Calculated properties

the surface reaction CH3C(C)CH(ads) + O(ads) → CH2C(C)CH(ads) + OH(ads) on Ru(10-15) was studied in harmonic transition-state theory on r2SCAN+rVV10//rev-vdW-DF2 (remark: the same calculation in rev-vdW-DF2 missed its lab check on barriers), where its log₁₀(k_1/s⁻¹), forward step, per site with θ = 1 for each adsorbed reactant, T = 200 °C equals -2.7, its log₁₀(k_1/s⁻¹), forward step, per site with θ = 1 for each adsorbed reactant, T = 300 °C equals -0.1, its log₁₀(k_1/s⁻¹), forward step, per site with θ = 1 for each adsorbed reactant, T = 400 °C equals 1.8 and its log10 of the reverse reaction rate per site in s⁻¹ at unit coverages and 300 °C equals 5.5. Within GGA-PBEsol, Al_W-V_W pair in WAl5 (P6322) (remark: the same calculation in r2SCAN missed its lab check on diffusion in compounds; its lowest form is Al vacancy plus 2 × Al on W's site) is found to have an E_m (∥ c) from the lowest metastable minimum on the path of 4.23 eV. A surface O atom (bonded to H, and to S of the adsorbate; accepting an H bond from O, donating an H bond to O; 0.1 Å below the adsorbate-free surface's top heavy atom) beside reacted atomic S (turned into HOS (with OH from the slab, on Al)) on am-Al2O3 with a surface OH concentration of 7.2 per nm² (adsorbate coverage of 0.90 per nm²) was studied in r2SCAN+rVV10 (remark: one small patch, and a learned potential made the glass; the surface is metastable, as it has a lower form; other products may be lower), where its bond length d(O-H) equals 0.98 Å, its d(O–S_ads) equals 1.71 Å, its accepted H-bond length (H···acceptor, O donor) equals 1.91 Å and its H···O distance as donor D in D–H···O equals 1.94 Å. Within HSE06 on r2SCAN geometries, a Zn atom (bonded to 3 O; to 4 O without the defect; 2.56 Å from the defect) at an O vacancy (charge 0; the missing O was bonded to 1 In and 2 Zn; nearest metals In at 2.0 Å, Zn at 2.2 Å, Zn at 2.6 Å, Ga at 3.1 Å and Ga at 3.3 Å) in amorphous InGaZnO4 of low density (4.75 g/cm³) (remark: such values missed their lab check; a learned potential made the glass; includes a lasting rearrangement of the glass) is found to have a ⁶⁷Zn NMR quadrupolar coupling parameter C_Q of 48.5 MHz.